Ge7 Si5 [Cm], neutral vacancy on the silicon sublattice (site 4 of 5), 36-site supercell by PBE0 -> calculated largest energy gap near the Fermi level 0.273 eV, calculated gap between the highest occupied and lowest unoccupied levels 0.000 eV, total spin moment per cell 0.000 μB, highest spin moment of any atom 0.000 μB